First-principles data

1. amorphous hydrogenated silicon carbide (a-SiC:H) containing 42 at.% hydrogen (Si<sub>40</sub>C<sub>44</sub>H<sub>60</sub> model), reaction Si-Si + HF → Si-F + H-Si of one molecule with one Si-Si bond, at one 2.21 Å bond picked as typical, with the attacked Si bonded to 1 H, 2 C and 1 Si, and the leaving Si to 3 C and 1 Si at angles of 88°, 100° and 115° to the bond, with the molecule beside it, before it reacts: r2SCAN+rVV10 (remark: the glass is a bond-switching model) interatomic distance between the attacked and leaving silicon atoms 2.21 angstrom, Si···F separation of the attacked centre and the guest molecule's F 4.45 angstrom, distance between the F of the molecule and the transferred H 0.97 angstrom, internuclear distance r from the migrating H to the leaving-group Si 6.09 angstrom
2. amorphous SiOₓ with x = 1.75 (modelled as Si40O70), reaction Si-Si + HF → Si-F + H-Si of one molecule with one Si-Si bond, at one 2.38 Å bond picked as typical, with the attacked Si bonded to 3 O and 1 Si, and the leaving Si to 3 O and 1 Si at angles of 109°, 110° and 117° to the bond, with the molecule beside it, before it reacts: r2SCAN+rVV10 (remark: the glass is a bond-switching model) interatomic distance between the attacked and leaving silicon atoms 2.38 angstrom, Si···F separation of the attacked centre and the guest molecule's F 3.56 angstrom, distance between the F of the molecule and the transferred H 0.95 angstrom, internuclear distance r from the migrating H to the leaving-group Si 2.84 angstrom